- Rb3NiO2, (100)-oriented slab, about 9 Å thick, with K for the outermost Rb: PBEsol mean distance to the nearest neighbour 2.160 Å, height between the outermost atoms 7.205 Å, distance from a replaced site to the nearest atom of the rest of the film 2.414 Å
- ScNi2Al2 (space group P4/nmm), (100) surface, 3.8 Å film: r2SCAN mean distance to the nearest neighbour 2.423 Å, distance between the film's outermost nuclei 2.781 Å, shortest distance between two atoms 2.365 Å
- Fe2Ni7 (space group P-31m), (0001) surface, 12.0 Å film: r2SCAN mean distance to the nearest neighbour 2.448 Å, distance between the film's outermost nuclei 10.01 Å, shortest distance between two atoms 2.436 Å
- In2GaAl2Sb5 (space group I-4m2), (100) surface, 8.9 Å film: HSE06 mean distance to the nearest neighbour 2.706 Å, distance between the film's outermost nuclei 7.548 Å, shortest distance between two atoms 2.637 Å
- trigonal PdAuSnBi (space group #156), (11-20) facet, 6.4 Å film: r2SCAN mean distance to the nearest neighbour 2.728 Å, distance between the film's outermost nuclei 4.571 Å, shortest distance between two atoms 2.632 Å
- ThSb (space group Pm-3m), (110) surface, 10.8 Å film: r2SCAN mean distance to the nearest neighbour 3.271 Å, distance between the film's outermost nuclei 8.413 Å, shortest distance between two atoms 3.193 Å
- MnPt6Ni5 (space group P2/m), (001) surface, 12.9 Å film: PBEsol mean distance to the nearest neighbour 2.589 Å, distance between the film's outermost nuclei 10.76 Å, shortest distance between two atoms 2.568 Å
- orthorhombic Na2PtS2 (space group #71), (010) facet, 6.6 Å film: r2SCAN mean distance to the nearest neighbour 2.489 Å, distance between the film's outermost nuclei 5.439 Å, shortest distance between two atoms 2.354 Å
- tetragonal FePtPdNi (space group #119), (100) facet, 7.6 Å film: PBEsol mean distance to the nearest neighbour 2.549 Å, distance between the film's outermost nuclei 5.803 Å, shortest distance between two atoms 2.530 Å
- tetragonal Mg4YPt2 (space group #136), (001) facet, 11.1 Å film: r2SCAN mean distance to the nearest neighbour 2.690 Å, distance between the film's outermost nuclei 8.923 Å, shortest distance between two atoms 2.598 Å
- monoclinic SiSSe (space group #14), two-dimensional structure, 1 layer: HSE06+D3 mean distance to the nearest neighbour 2.176 Å, height between the outermost atoms 3.479 Å, lattice constant a 6.222 Å, lattice constant b 7.750 Å
- trigonal Ca2Pd4InSn (space group #164), (10-10) facet, 3.9 Å film: r2SCAN mean distance to the nearest neighbour 2.700 Å, distance between the film's outermost nuclei 2.673 Å, shortest distance between two atoms 2.671 Å